Computed values

Formula  Space group  Theory  CBM effective mass [m0]
HfLa2SrO6  #148  PBEsol  0.54